Calculated properties

## LaIrGa2 (space group Cmcm)
DFT-LDA results
calculated E_g: 0.00 eV

## Mg3Y3PtCu2 (space group P-62m), at 4 GPa
r2SCAN meta-GGA results
electronic density of states near the Fermi level (within about 0.2 eV): 0.934 states/eV per atom

## Nb2MoRu4Ag (space group P4/mmm), -3% biaxial strain in the (001) plane
GGA-PBEsol results
remark: doubtful
E_strained − E_unstrained: 7.178 meV per atom

## TiIrCuAl5 (space group P3m1), +3% biaxial strain in the (0001) plane, other dimensions held
DFT-LDA results
electronic density of states near the Fermi level (within about 0.2 eV): 0.499 states/eV per atom